Computed values

RbBrF6 (R-3), on the lattice of CsBrF6 by DFT-PBEsol → calculated smallest direct gap 4.070 eV
ordered Sn0.5Ge0.5Se2 (#82) by MS2 → electron effective mass 0.29 m_e
Al2PAs (R3m) by DFT (LDA) → hole mass (harmonic mean over directions) 0.306 m_e, shear modulus (Hill average) 44.17 GPa, Young's modulus (Hill average) 112.4 GPa, elastic constant C11 150.2 GPa, elastic constant C12 53.35 GPa
B3Sb2As (Imm2) by WC → calculated band gap 0.63 eV